Relaxed structures from a DFT study of SiH2(NEt2)2 adsorbed on hydroxylated β-Ga2O3(010), with 5.8 terminal OH and 5.8 bridging OH per nm²

They can include metastable forms and reference structures, such as a clean host or a free molecule. Learned potentials proposed many of the starting structures, and made any amorphous part.

A slab (C8Ga72H70N2O132Si), relaxed in r2SCAN+rVV10 with the first 96 atoms held:
285
Lattice="14.7104 0 0 -4.4115 14.0154 0 0 0 36" pbc="T T F"
H 5.008 3.412 5
H 8.441 8.084 5
H -2.836 12.756 5
H 7.893 0.431 5.139
H 9.498 3.09 5.079
H 11.326 5.103 5.139
H -1.779 7.761 5.079
H 0.048 9.774 5.139
H 1.654 12.433 5.079
H 12.635 1.206 5.336
H 1.358 5.877 5.336
H 4.791 10.549 5.336
O 10.323 3.502 5.364
O -0.954 8.173 5.364
O 2.478 12.845 5.364
O 8.291 1.228 5.535
O 11.724 5.899 5.535
O 0.447 10.571 5.535
O 13.489 1.048 5.75
O 2.212 5.719 5.75
O 5.645 10.391 5.75
O 5.102 3.71 5.909
O 8.535 8.382 5.909
O -2.743 13.053 5.909
H 9.914 0.889 6.333
H -1.364 5.561 6.333
H 2.069 10.233 6.333
H 1.033 0.65 6.401
H 2.525 4.18 6.381
H 4.466 5.321 6.401
H 5.958 8.852 6.381
H 7.899 9.993 6.401
H 9.391 13.524 6.381
H 6.854 3.917 6.567
H 10.287 8.589 6.567
H -0.99 13.261 6.567
Ga 7.335 1.66 7.008
Ga 10.814 2.934 6.998
Ga 10.768 6.331 7.008
Ga -0.463 7.606 6.998
Ga -0.509 11.003 7.008
Ga 2.97 12.278 6.998
O 10.57 1.066 7.053
O 0.916 1.293 7.136
O 2.615 3.455 7.065
O -0.707 5.738 7.053
O 4.349 5.965 7.136
O 6.048 8.127 7.065
O 2.726 10.41 7.053
O 7.782 10.637 7.136
O 9.481 12.798 7.065
O 5.57 1.182 7.155
Ga 13.85 2.091 7.242
O 7.525 3.516 7.152
O 12.559 3.455 7.205
O 9.003 5.854 7.155
Ga 2.572 6.763 7.242
O 1.282 8.126 7.205
O 10.958 8.188 7.152
O -2.274 10.526 7.155
Ga 6.005 11.435 7.242
O 4.715 12.798 7.205
O -0.319 12.86 7.152
Ga 4.351 2.613 7.259
Ga 7.784 7.285 7.259
Ga -3.493 11.957 7.259
Ga 8.394 4.597 8.533
Ga -2.884 9.269 8.533
Ga 0.549 13.941 8.533
Ga 9.758 0.061 8.556
Ga 1.77 0.637 8.643
O 8.154 1.129 8.585
O 3.483 1.302 8.596
O -0.02 3.383 8.602
O 9.978 3.512 8.553
Ga 1.696 4.046 8.585
Ga 13.19 4.732 8.556
Ga 5.202 5.309 8.643
O 11.587 5.801 8.585
O 6.916 5.973 8.596
O 3.413 8.055 8.602
O -1.3 8.184 8.553
Ga 5.129 8.718 8.585
Ga 1.913 9.404 8.556
Ga 8.636 9.98 8.643
O 0.309 10.472 8.585
O 10.349 10.645 8.596
O 6.846 12.727 8.602
O 2.133 12.855 8.553
Ga 8.562 13.39 8.585
O 13.198 1.173 8.746
O 1.921 5.845 8.746
O 5.354 10.517 8.746
O 4.974 3.508 8.767
O 8.407 8.18 8.767
O -2.871 12.852 8.767
O 10.55 1.047 10.037
O 7.617 3.65 10.048
O -0.738 5.719 10.044
O 2.709 10.386 10.039
O -0.231 12.987 10.047
O 5.621 1.15 10.129
Ga 7.349 1.842 10.062
Ga 10.796 2.86 10.069
O 12.533 3.533 10.139
O 9.065 5.824 10.133
Ga 10.806 6.503 10.091
Ga -0.494 7.538 10.078
O 1.256 8.196 10.137
O 11.062 8.312 10.085
O -2.225 10.484 10.13
Ga -0.503 11.176 10.065
Ga 2.945 12.201 10.07
O 9.365 12.81 10.148
O 4.683 12.879 10.128
O 0.944 1.198 10.186
Ga 14.007 2.18 10.208
Ga 4.151 2.492 10.217
O 2.509 3.48 10.154
O 4.379 5.875 10.187
Ga 2.72 6.847 10.21
Ga 7.599 7.168 10.216
O 5.952 8.15 10.152
O 7.789 10.535 10.181
Ga 6.147 11.528 10.203
Ga -3.69 11.822 10.212
Ga 9.794 0.15 11.557
O 8.156 1.152 11.566
O 0.003 3.446 11.638
O 10.014 3.55 11.589
Ga 8.38 4.552 11.554
Ga -1.475 4.807 11.569
O 11.595 5.839 11.621
O 3.434 8.134 11.646
O -1.266 8.2 11.612
Ga 11.786 9.201 11.638
Ga 1.958 9.483 11.562
O 0.323 10.487 11.563
O 10.299 10.554 11.635
O 6.846 12.811 11.635
O 2.157 12.889 11.589
Ga 0.514 13.889 11.561
Ga 1.716 0.523 11.726
O 3.45 1.216 11.654
O 13.268 1.274 11.733
O 4.891 3.39 11.739
Ga 1.738 4.127 11.709
Ga 5.154 5.2 11.723
O 2.001 5.942 11.742
O 6.894 5.893 11.658
Ga 5.171 8.811 11.69
Ga 8.569 9.889 11.724
O 5.387 10.63 11.725
O -2.983 12.735 11.734
Ga 8.59 13.479 11.688
O 8.35 8.066 11.754
O 10.587 1.165 13.015
O 7.567 3.531 12.995
O -0.643 5.77 13.018
O 2.744 10.499 13.026
O -0.283 12.87 13.004
Ga 7.324 1.726 13.085
Ga 10.82 2.967 13.135
Ga -0.439 7.578 13.132
O -2.229 10.416 13.115
Ga -0.522 11.07 13.073
Ga 2.957 12.304 13.135
O 4.668 12.991 13.148
O 5.619 1.042 13.173
Ga -0.659 2.249 13.225
O 12.541 3.609 13.161
O 9.078 5.739 13.183
O 4.376 5.888 13.245
Ga 10.795 6.47 13.154
Ga 2.767 6.95 13.224
Ga 7.568 7.072 13.223
O 5.969 8.164 13.233
O 1.27 8.292 13.156
O 11.068 8.258 13.195
O 7.718 10.532 13.224
Ga 6.153 11.643 13.205
Ga 10.935 11.742 13.225
O 9.355 12.838 13.238
O 0.943 1.18 13.259
Ga 4.123 2.398 13.253
O 2.546 3.493 13.254
Ga 9.925 0.268 14.524
Ga 8.21 4.412 14.502
Ga -1.329 4.87 14.522
Ga 2.066 9.592 14.525
O 10.271 10.486 14.524
Ga 0.338 13.727 14.534
O 3.524 1.141 14.63
O 8.161 1.071 14.608
O -0.032 3.513 14.575
O 4.996 3.485 14.648
O 11.614 5.687 14.634
O 6.967 5.833 14.625
O 3.383 8.232 14.612
O 0.297 10.383 14.591
O -2.879 12.788 14.628
O 6.782 12.901 14.579
O 13.212 1.258 14.74
O 9.925 3.549 14.676
O 1.942 5.936 14.722
O -1.307 8.041 14.677
Ga -2.876 9.313 14.717
O 5.308 10.641 14.734
O 2.082 12.891 14.68
Ga 1.775 0.618 14.827
Ga 1.7 4.06 14.801
Ga 5.204 5.333 14.801
O 8.388 8.107 14.788
Ga 5.121 8.767 14.763
Ga 8.563 10.02 14.786
Ga 8.536 13.409 14.794
H 5.698 3.084 15.198
H 8.044 1.723 15.338
H 0.136 11.012 15.335
H 2.142 12.147 15.349
H -2.41 12.271 15.302
H 10.01 2.816 15.357
H 11.576 6.285 15.4
H -1.161 7.351 15.374
H 5.976 10.845 15.431
H 13.873 1.431 15.454
H 2.547 6.152 15.464
H 7.704 7.897 15.467
H 9.874 7.868 15.66
O 7.44 3.311 15.839
H -2.275 10.139 15.913
O -0.375 12.661 15.902
O 10.296 1.308 16.019
O 2.413 10.627 16.033
O -0.994 5.798 16.089
O 10.767 7.942 16.084
O 0.806 1.062 16.286
O 4.305 5.8 16.298
O 5.97 8.189 16.271
O 7.604 10.471 16.264
H 11.169 1.17 16.397
H 3.308 10.538 16.37
O 8.99 12.838 16.441
O 2.169 3.531 16.455
H -0.189 5.54 16.548
H 8.023 11.271 16.641
H 1.193 1.865 16.677
H 7.499 3.636 16.741
H 3.017 3.904 16.727
H 4.714 6.586 16.691
H 6.407 8.945 16.698
H 9.834 13.207 16.732
H -0.085 12.848 16.799
H -1.289 8.62 17.035
H 7.362 5.991 17.222
H 10.39 9.912 17.646
Si 10.632 8.455 17.71
H 9.808 5.828 17.818
C -1.327 8.493 18.116
C 7.699 5.758 18.235
N 9.214 7.746 18.346
H 7.702 4.676 18.391
H -0.581 7.729 18.36
H -1.655 10.601 18.449
C 9.097 6.298 18.506
N 12.062 7.992 18.506
H 0.048 10.119 18.475
H 7.239 8.301 18.783
H 8.405 9.6 18.792
C -0.961 9.82 18.769
H 11.926 5.252 18.921
H 6.962 6.165 18.928
C 8.257 8.562 19.094
H -1.134 5.782 19.211
H 9.404 5.981 19.514
C 12.561 5.812 19.609
C 12.063 7.245 19.761
H -0.994 9.758 19.859
H 11.053 7.241 20.174
H -2.024 7.774 20.493
H 12.565 5.303 20.576
C 8.376 8.443 20.608
H 8.224 7.416 20.949
H 9.361 8.771 20.949
H 7.624 9.066 21.096

A slab (Ga72H48O132), relaxed in r2SCAN+rVV10 with the first 96 atoms held:
252
Lattice="14.7104 0 0 -4.4115 14.0154 0 0 0 29" pbc="T T F"
H 5.008 3.412 5
H 8.441 8.084 5
H -2.836 12.756 5
H 7.893 0.431 5.139
H 9.498 3.09 5.079
H 11.326 5.103 5.139
H -1.779 7.761 5.079
H 0.048 9.774 5.139
H 1.654 12.433 5.079
H 12.635 1.206 5.336
H 1.358 5.877 5.336
H 4.791 10.549 5.336
O 10.323 3.502 5.364
O -0.954 8.173 5.364
O 2.478 12.845 5.364
O 8.291 1.228 5.535
O 11.724 5.899 5.535
O 0.447 10.571 5.535
O 13.489 1.048 5.75
O 2.212 5.719 5.75
O 5.645 10.391 5.75
O 5.102 3.71 5.909
O 8.535 8.382 5.909
O -2.743 13.053 5.909
H 9.914 0.889 6.333
H -1.364 5.561 6.333
H 2.069 10.233 6.333
H 1.033 0.65 6.401
H 2.525 4.18 6.381
H 4.466 5.321 6.401
H 5.958 8.852 6.381
H 7.899 9.993 6.401
H 9.391 13.524 6.381
H 6.854 3.917 6.567
H 10.287 8.589 6.567
H -0.99 13.261 6.567
Ga 7.335 1.66 7.008
Ga 10.814 2.934 6.998
Ga 10.768 6.331 7.008
Ga -0.463 7.606 6.998
Ga -0.509 11.003 7.008
Ga 2.97 12.278 6.998
O 10.57 1.066 7.053
O 0.916 1.293 7.136
O 2.615 3.455 7.065
O -0.707 5.738 7.053
O 4.349 5.965 7.136
O 6.048 8.127 7.065
O 2.726 10.41 7.053
O 7.782 10.637 7.136
O 9.481 12.798 7.065
O 5.57 1.182 7.155
Ga 13.85 2.091 7.242
O 7.525 3.516 7.152
O 12.559 3.455 7.205
O 9.003 5.854 7.155
Ga 2.572 6.763 7.242
O 1.282 8.126 7.205
O 10.958 8.188 7.152
O -2.274 10.526 7.155
Ga 6.005 11.435 7.242
O 4.715 12.798 7.205
O -0.319 12.86 7.152
Ga 4.351 2.613 7.259
Ga 7.784 7.285 7.259
Ga -3.493 11.957 7.259
Ga 8.394 4.597 8.533
Ga -2.884 9.269 8.533
Ga 0.549 13.941 8.533
Ga 9.758 0.061 8.556
Ga 1.77 0.637 8.643
O 8.154 1.129 8.585
O 3.483 1.302 8.596
O -0.02 3.383 8.602
O 9.978 3.512 8.553
Ga 1.696 4.046 8.585
Ga 13.19 4.732 8.556
Ga 5.202 5.309 8.643
O 11.587 5.801 8.585
O 6.916 5.973 8.596
O 3.413 8.055 8.602
O -1.3 8.184 8.553
Ga 5.129 8.718 8.585
Ga 1.913 9.404 8.556
Ga 8.636 9.98 8.643
O 0.309 10.472 8.585
O 10.349 10.645 8.596
O 6.846 12.727 8.602
O 2.133 12.855 8.553
Ga 8.562 13.39 8.585
O 13.198 1.173 8.746
O 1.921 5.845 8.746
O 5.354 10.517 8.746
O 4.974 3.508 8.767
O 8.407 8.18 8.767
O -2.871 12.852 8.767
O 10.549 1.047 10.039
O 7.613 3.644 10.046
O -0.729 5.719 10.039
O 11.045 8.316 10.046
O 2.704 10.39 10.039
O -0.232 12.988 10.046
O 5.62 1.149 10.131
Ga 7.351 1.836 10.066
Ga 10.793 2.862 10.073
O 12.536 3.527 10.137
O 9.053 5.821 10.131
Ga 10.784 6.508 10.066
Ga -0.485 7.534 10.073
O 1.258 8.198 10.137
O -2.225 10.493 10.131
Ga -0.494 11.179 10.066
Ga 2.948 12.206 10.073
O 4.691 12.871 10.137
O 0.939 1.197 10.187
Ga 14 2.177 10.212
Ga 4.15 2.493 10.219
O 2.505 3.477 10.156
O 4.372 5.869 10.187
Ga 2.722 6.849 10.212
Ga 7.583 7.165 10.218
O 5.937 8.149 10.156
O 7.805 10.541 10.187
Ga 6.156 11.521 10.211
Ga -3.695 11.837 10.218
O 9.37 12.821 10.156
Ga 9.807 0.143 11.563
O 8.159 1.137 11.566
O -0.002 3.466 11.648
O 10 3.545 11.592
Ga 8.355 4.545 11.561
Ga -1.47 4.815 11.564
O 11.592 5.809 11.566
O 3.43 8.137 11.648
O -1.278 8.217 11.592
Ga 11.787 9.217 11.561
Ga 1.962 9.487 11.564
O 0.314 10.48 11.566
O 6.864 12.809 11.648
O 2.155 12.888 11.592
Ga 0.51 13.888 11.561
Ga 1.711 0.532 11.732
O 3.447 1.215 11.659
O 13.272 1.276 11.745
O 4.879 3.392 11.742
Ga 1.743 4.13 11.713
Ga 5.144 5.203 11.731
O 1.994 5.947 11.745
O 6.88 5.887 11.658
O 8.312 8.064 11.742
Ga 5.175 8.803 11.712
Ga 8.577 9.875 11.732
O 5.427 10.619 11.745
O 10.312 10.559 11.658
O -2.966 12.736 11.741
Ga 8.609 13.474 11.713
O 10.59 1.165 13.02
O 7.55 3.51 13
O -0.688 5.838 13.02
O 10.983 8.182 13
O 2.745 10.508 13.02
O -0.294 12.854 12.999
Ga 7.324 1.706 13.085
Ga 10.812 2.967 13.137
Ga 10.756 6.378 13.084
Ga -0.467 7.64 13.138
Ga -0.522 11.05 13.083
Ga 2.968 12.31 13.138
O 5.612 1.032 13.168
Ga -0.676 2.283 13.231
O 12.527 3.637 13.16
O 9.045 5.704 13.168
Ga 2.757 6.954 13.231
O 1.249 8.308 13.16
O -2.234 10.376 13.167
Ga 6.19 11.627 13.232
O 4.683 12.98 13.16
O 0.932 1.216 13.252
Ga 4.123 2.411 13.258
O 2.535 3.497 13.264
O 4.365 5.886 13.252
Ga 7.555 7.083 13.258
O 5.967 8.168 13.263
O 7.798 10.559 13.252
Ga 10.989 11.755 13.258
O 9.401 12.841 13.264
Ga 9.931 0.262 14.529
Ga 8.18 4.388 14.515
Ga -1.347 4.935 14.529
Ga 11.611 9.059 14.515
Ga 2.084 9.604 14.528
Ga 0.335 13.731 14.514
O 3.529 1.147 14.635
O 8.161 1.06 14.608
O 5.005 3.489 14.64
O -0.06 3.569 14.584
O 11.593 5.731 14.608
O 6.962 5.819 14.635
O 3.373 8.239 14.583
O 8.437 8.161 14.64
O 0.314 10.401 14.605
O 10.394 10.49 14.635
O -2.84 12.832 14.64
O 6.806 12.912 14.584
O 13.21 1.281 14.739
O 9.915 3.551 14.678
O 1.933 5.952 14.739
O -1.364 8.224 14.678
O 5.364 10.625 14.737
O 2.07 12.895 14.678
Ga 1.763 0.672 14.818
Ga 1.687 4.083 14.808
Ga 5.197 5.345 14.819
Ga 5.119 8.755 14.807
Ga 8.628 10.016 14.819
Ga 8.553 13.427 14.808
H 5.665 3.075 15.226
H 9.094 7.745 15.227
H -2.175 12.419 15.223
H 8.038 1.714 15.336
H 11.47 6.386 15.335
H 0.192 11.054 15.335
H 10.008 2.821 15.359
H -1.27 7.493 15.359
H 2.161 12.165 15.36
H 13.862 1.463 15.458
H 2.585 6.135 15.459
H 6.014 10.807 15.458
O 7.436 3.294 15.869
O 10.867 7.965 15.87
O -0.409 12.635 15.867
O 10.286 1.307 16.022
O -0.991 5.981 16.022
O 2.434 10.645 16.025
O 0.798 1.103 16.282
O 4.231 5.775 16.282
O 7.661 10.446 16.282
H 11.141 1.153 16.434
O 2.183 3.514 16.439
H -0.134 5.83 16.431
O 5.614 8.188 16.439
H 3.286 10.487 16.443
O 9.048 12.858 16.439
H 1.19 1.901 16.681
H 3.003 3.935 16.726
H 4.622 6.573 16.681
H 6.431 8.614 16.728
H 8.053 11.244 16.681
H 9.869 13.277 16.725
H 7.602 3.548 16.78
H 11.038 8.214 16.781
H -0.252 12.89 16.779

The free adsorbate (C8H22N2Si), relaxed in r2SCAN+rVV10:
33
C8H22N2Si
Si -0.133 1.233 -0.531
H 0.097 2.512 0.199
H -0.448 1.503 -1.963
C 2.992 0.052 1.539
C 2.496 0.912 0.382
N 1.326 0.366 -0.288
C 1.494 -0.923 -0.947
C 2.489 -0.905 -2.102
H 2.191 -0.117 2.262
H 3.351 -0.921 1.199
H 3.821 0.546 2.049
H 2.227 1.902 0.759
H 3.319 1.07 -0.328
H 1.792 -1.688 -0.219
H 0.512 -1.235 -1.316
H 3.5 -0.68 -1.759
H 2.207 -0.154 -2.841
H 2.519 -1.88 -2.593
C -3.803 1.173 -0.526
C -2.702 0.146 -0.778
N -1.502 0.364 0.015
C -1.566 -0.084 1.401
C -1.313 -1.579 1.563
H -3.459 2.172 -0.799
H -4.096 1.194 0.526
H -4.693 0.941 -1.115
H -3.088 -0.862 -0.582
H -2.427 0.169 -1.835
H -0.819 0.468 1.981
H -2.539 0.179 1.833
H -2.026 -2.166 0.983
H -0.308 -1.83 1.22
H -1.407 -1.878 2.61

A slab (Ga72H48O132), relaxed in r2SCAN+rVV10 with the first 96 atoms held:
252
Lattice="14.7104 0 0 -4.4115 14.0154 0 0 0 29" pbc="T T F"
H 5.008 3.412 5
H 8.441 8.084 5
H -2.836 12.756 5
H 7.893 0.431 5.139
H 9.498 3.09 5.079
H 11.326 5.103 5.139
H -1.779 7.761 5.079
H 0.048 9.774 5.139
H 1.654 12.433 5.079
H 12.635 1.206 5.336
H 1.358 5.877 5.336
H 4.791 10.549 5.336
O 10.323 3.502 5.364
O -0.954 8.173 5.364
O 2.478 12.845 5.364
O 8.291 1.228 5.535
O 11.724 5.899 5.535
O 0.447 10.571 5.535
O 13.489 1.048 5.75
O 2.212 5.719 5.75
O 5.645 10.391 5.75
O 5.102 3.71 5.909
O 8.535 8.382 5.909
O -2.743 13.053 5.909
H 9.914 0.889 6.333
H -1.364 5.561 6.333
H 2.069 10.233 6.333
H 1.033 0.65 6.401
H 2.525 4.18 6.381
H 4.466 5.321 6.401
H 5.958 8.852 6.381
H 7.899 9.993 6.401
H 9.391 13.524 6.381
H 6.854 3.917 6.567
H 10.287 8.589 6.567
H -0.99 13.261 6.567
Ga 7.335 1.66 7.008
Ga 10.814 2.934 6.998
Ga 10.768 6.331 7.008
Ga -0.463 7.606 6.998
Ga -0.509 11.003 7.008
Ga 2.97 12.278 6.998
O 10.57 1.066 7.053
O 0.916 1.293 7.136
O 2.615 3.455 7.065
O -0.707 5.738 7.053
O 4.349 5.965 7.136
O 6.048 8.127 7.065
O 2.726 10.41 7.053
O 7.782 10.637 7.136
O 9.481 12.798 7.065
O 5.57 1.182 7.155
Ga 13.85 2.091 7.242
O 7.525 3.516 7.152
O 12.559 3.455 7.205
O 9.003 5.854 7.155
Ga 2.572 6.763 7.242
O 1.282 8.126 7.205
O 10.958 8.188 7.152
O -2.274 10.526 7.155
Ga 6.005 11.435 7.242
O 4.715 12.798 7.205
O -0.319 12.86 7.152
Ga 4.351 2.613 7.259
Ga 7.784 7.285 7.259
Ga -3.493 11.957 7.259
Ga 8.394 4.597 8.533
Ga -2.884 9.269 8.533
Ga 0.549 13.941 8.533
Ga 9.758 0.061 8.556
Ga 1.77 0.637 8.643
O 8.154 1.129 8.585
O 3.483 1.302 8.596
O -0.02 3.383 8.602
O 9.978 3.512 8.553
Ga 1.696 4.046 8.585
Ga 13.19 4.732 8.556
Ga 5.202 5.309 8.643
O 11.587 5.801 8.585
O 6.916 5.973 8.596
O 3.413 8.055 8.602
O -1.3 8.184 8.553
Ga 5.129 8.718 8.585
Ga 1.913 9.404 8.556
Ga 8.636 9.98 8.643
O 0.309 10.472 8.585
O 10.349 10.645 8.596
O 6.846 12.727 8.602
O 2.133 12.855 8.553
Ga 8.562 13.39 8.585
O 13.198 1.173 8.746
O 1.921 5.845 8.746
O 5.354 10.517 8.746
O 4.974 3.508 8.767
O 8.407 8.18 8.767
O -2.871 12.852 8.767
O 10.55 1.046 10.038
O 7.615 3.645 10.048
O -0.729 5.719 10.04
O 11.049 8.318 10.048
O 2.704 10.389 10.04
O -0.231 12.988 10.047
O 5.621 1.15 10.13
Ga 7.351 1.837 10.066
Ga 10.797 2.859 10.063
O 12.537 3.526 10.136
O 9.055 5.825 10.134
Ga 10.789 6.511 10.07
Ga -0.485 7.534 10.072
O 1.259 8.199 10.137
O -2.224 10.495 10.13
Ga -0.494 11.18 10.067
Ga 2.947 12.204 10.072
O 4.69 12.87 10.135
O 0.943 1.199 10.188
Ga 14.004 2.177 10.211
Ga 4.154 2.494 10.219
O 2.51 3.478 10.155
O 4.374 5.87 10.189
Ga 2.722 6.85 10.213
Ga 7.585 7.169 10.224
O 5.937 8.149 10.159
O 7.804 10.539 10.188
Ga 6.156 11.519 10.212
Ga -3.695 11.836 10.218
O 9.37 12.82 10.155
Ga 9.802 0.136 11.556
O 8.16 1.139 11.565
O 0.004 3.469 11.646
O 10.004 3.551 11.579
Ga 8.359 4.552 11.557
Ga -1.47 4.813 11.562
O 11.592 5.807 11.57
O 3.429 8.139 11.65
O -1.274 8.224 11.588
Ga 11.791 9.223 11.567
Ga 1.959 9.488 11.564
O 0.315 10.486 11.569
O 6.86 12.811 11.647
O 2.159 12.89 11.591
Ga 0.513 13.886 11.561
Ga 1.717 0.529 11.73
O 3.453 1.216 11.659
O 13.276 1.273 11.742
O 4.892 3.393 11.741
Ga 1.749 4.131 11.712
Ga 5.151 5.208 11.733
O 1.99 5.949 11.746
O 6.89 5.886 11.667
O 8.316 8.068 11.747
Ga 5.175 8.805 11.715
Ga 8.576 9.883 11.738
O 5.419 10.623 11.744
O 10.311 10.561 11.652
O -2.964 12.735 11.741
Ga 8.607 13.473 11.71
O 10.582 1.168 13.009
O 7.588 3.504 13.006
O -0.716 5.853 13.021
O 11.001 8.184 12.998
O 2.742 10.509 13.021
O -0.288 12.855 13.003
Ga 7.331 1.702 13.087
Ga 10.832 2.957 13.1
O 12.547 3.61 13.148
Ga 10.777 6.395 13.098
Ga -0.479 7.658 13.144
Ga -0.529 11.052 13.087
Ga 2.966 12.31 13.138
O 5.621 1.034 13.169
Ga -0.665 2.275 13.229
O 9.061 5.713 13.194
Ga 2.753 6.959 13.23
O 1.244 8.309 13.163
O -2.236 10.376 13.171
Ga 6.184 11.629 13.235
O 4.68 12.988 13.16
O 0.944 1.216 13.252
Ga 4.132 2.409 13.254
O 2.547 3.498 13.261
O 4.361 5.889 13.25
Ga 7.572 7.109 13.279
O 5.969 8.174 13.266
O 7.788 10.568 13.252
Ga 10.985 11.752 13.256
O 9.4 12.848 13.26
Ga 9.936 0.273 14.525
Ga 8.172 4.409 14.509
Ga -1.312 4.939 14.53
Ga 2.081 9.608 14.531
Ga 0.34 13.728 14.521
O 8.175 1.075 14.62
O 3.54 1.15 14.636
O 5.026 3.495 14.628
O -0.041 3.571 14.575
O 11.571 5.659 14.63
O 6.954 5.829 14.631
O 3.369 8.243 14.585
Ga 11.58 9.054 14.555
O 0.309 10.396 14.608
O 10.371 10.503 14.606
O -2.84 12.834 14.639
O 6.804 12.93 14.586
O 13.227 1.281 14.748
O 9.983 3.598 14.691
O 1.931 5.952 14.738
O -1.396 8.196 14.683
O 8.447 8.172 14.659
O 5.361 10.632 14.743
O 2.079 12.901 14.681
Ga 1.775 0.671 14.819
Ga 1.708 4.079 14.809
Ga 5.191 5.355 14.819
Ga 5.116 8.763 14.808
Ga 8.615 10.03 14.832
Ga 8.559 13.425 14.809
H 10.972 4.927 14.907
H 5.645 3.067 15.243
H 9.183 7.814 15.211
H -2.198 12.409 15.236
H 8.059 1.74 15.342
H 0.182 11.048 15.338
H 10.075 2.819 15.35
H -1.283 7.467 15.365
H 2.171 12.167 15.36
H 13.893 1.45 15.46
H 2.581 6.139 15.458
H 6.03 10.801 15.457
O 7.495 3.313 15.88
O -0.406 12.636 15.87
O 10.331 1.389 15.974
O -0.983 5.976 16.027
O 10.765 8.16 15.952
O 2.437 10.66 16.02
H 11.264 7.384 16.23
O 0.804 1.115 16.274
H 11.208 1.264 16.35
O 4.222 5.767 16.285
O 7.607 10.478 16.26
O 2.208 3.513 16.438
H -0.108 5.858 16.41
O 5.607 8.166 16.429
H 3.288 10.504 16.439
O 9.04 12.852 16.44
H 1.2 1.906 16.681
H 3.008 3.965 16.737
H 4.612 6.567 16.682
H 6.44 8.558 16.72
H 8.011 11.255 16.686
H 9.874 13.241 16.729
H 7.668 3.583 16.786
H -0.227 12.871 16.784
